Formula & Symmetry & Functional & Result \\
\hline
ZrWSeTe3 & P3m1 & rVV10 & elastic constant C33 45.07 GPa; elastic constant C44 8.72 GPa; Poisson's ratio (Hill average) 0.296 \\
KSc2NbO6 & R3 & PBEsol & elastic constant C33 206.4 GPa; elastic constant C44 49.53 GPa; Poisson's ratio (Hill average) 0.307; longitudinal speed of sound in a polycrystal 7.130 km/s; transverse speed of sound in a polycrystal 3.764 km/s; elastic Debye temperature 537.9 K \\